With optB88-vdW//rev-vdW-DF2, we obtain for an adlayer of AlCl on Rh(100) (1.16 nm² cell) (remark: not checked against measurements; lies above a mixture of thinner and denser layers in rev-vdW-DF2) an average chemisorption or physisorption energy per adsorbate at 3.4 per nm², negative if bound of -3.81 eV, an average chemisorption or physisorption energy per adsorbate at 5.2 per nm², negative if bound of -3.84 eV and an average chemisorption or physisorption energy per adsorbate at 12.0 per nm², negative if bound of -3.10 eV.